First-principles data

## α-cristobalite SiO₂(101) with 4.9 Q³ silanols per nm², ordered monolayer of the silanetriol C8H20O3Si (O-H* + R-Si(OH)3 → O-Si(OH)2R* + H2O, R = octyl), 2.45 molecules per nm², 1 per cell
r2SCAN+rVV10 on rev-vdW-DF2 geometries results
remark: not checked against measurements; the silanes aren't cross-linked
grafting energy per molecule from the vapour onto the ungrafted surface (favourable when negative): -1.38 eV

## α-Al₂O₃(0001) (hydroxylated, 15.3 μ-OH/nm²), ordered monolayer of the aminosilane C15H35NSi (O-H* + R-SiMe2(NMe2) → O-SiMe2R* + HNMe2, R = undecyl), 3.41 molecules per nm², 2 per cell
optB88-vdW on rev-vdW-DF2 geometries results
remark: not checked against measurements
grafting energy per molecule from the vapour onto the ungrafted surface (favourable when negative): -0.65 eV

## bare Cu(111) surface, ordered monolayer of the amine C4H11N (R-NH2 → RNH2*, R = butyl), 5.21 molecules per nm², 2 per cell
rev-vdW-DF2 results
remark: not checked against measurements; not every molecule is bonded to the surface
grafting energy per molecule from the vapour onto the ungrafted surface (favourable when negative): -0.85 eV
energy change per unit area on reaction of the gas with the uncoated surface (negative if energy is released): -4.4 eV/nm²

## (1̄11) face of bare monoclinic HfO₂, ordered monolayer of the sulfonic acid C8H18O3S (R-SO3H → RSO3* + H*, R = octyl, H* on a surface anion), 2.29 molecules per nm², 1 per cell
optB88-vdW on rev-vdW-DF2 geometries results
remark: not checked against measurements
grafting energy per molecule from the vapour onto the ungrafted surface (favourable when negative): -4.10 eV

## bare Ru(0001), ordered monolayer of the alcohol C18H38O (R-OH → RO* + ½ H2, R = octadecyl), 4.54 molecules per nm², 2 per cell
BEEF-vdW on rev-vdW-DF2 geometries results
remark: not checked against measurements
grafting energy per molecule from the vapour onto the ungrafted surface (favourable when negative): -1.50 eV
surface work function prior to functionalisation: 5.23 eV

## bare Mo(110) surface, ordered monolayer of the carboxylic acid C5H10O2 (R-COOH → RCOO* + ½ H2, R = butyl), 3.58 molecules per nm², 1 per cell
optB88-vdW on rev-vdW-DF2 geometries results
remark: not checked against measurements; a carboxylate has bent over, and binds through its carbon too
grafting energy per molecule from the vapour onto the ungrafted surface (favourable when negative): -2.77 eV

## bare W(110), ordered monolayer of the sulfonic acid C6H6O3S (R-SO3H → RSO3* + ½ H2, R = phenyl), 3.54 molecules per nm², 1 per cell
r2SCAN+rVV10 on rev-vdW-DF2 geometries results
remark: not checked against measurements
grafting energy per molecule from the vapour onto the ungrafted surface (favourable when negative): -2.87 eV
surface work function prior to functionalisation: 5.02 eV

## pristine (111) face of Cu₂O, ordered monolayer of the amine C8H19N (R-NH2 → RNH2*, R = octyl), 3.23 molecules per nm², 1 per cell
BEEF-vdW on rev-vdW-DF2 geometries results
remark: not checked against measurements; a non-stoichiometric surface may be more stable; includes a rearrangement of the surface
grafting energy per molecule from the vapour onto the ungrafted surface (favourable when negative): -1.90 eV

## bare anatase TiO2(101), ordered monolayer of the phosphonic acid C4H11O3P (R-PO(OH)2 → RPO3H* + H*, R = butyl, H* on a surface anion), 3.45 molecules per nm², 2 per cell
BEEF-vdW on rev-vdW-DF2 geometries results
remark: not checked against measurements
grafting energy per molecule from the vapour onto the ungrafted surface (favourable when negative): -1.89 eV

## bare TiN(100), ordered monolayer of the alkyne C10H18 (R-C≡CH → RCC* + ½ H2, R = octyl), 4.48 molecules per nm², 2 per cell
rev-vdW-DF2 results
remark: not checked against measurements
grafting energy per molecule from the vapour onto the ungrafted surface (favourable when negative): -0.91 eV
energy change per unit area on reaction of the gas with the uncoated surface (negative if energy is released): -4.1 eV/nm²
surface work function prior to functionalisation: 3.19 eV

## (001) face of bare monoclinic WO₃, ordered monolayer of the thiol C2H6S (R-SH → RS* + H*, R = ethyl, H* on a surface anion), 1.84 molecules per nm², 1 per cell
r2SCAN+rVV10 on rev-vdW-DF2 geometries results
remark: not checked against measurements; protons moved, so the layer isn't quite the equation's product
grafting energy per molecule from the vapour onto the ungrafted surface (favourable when negative): -1.14 eV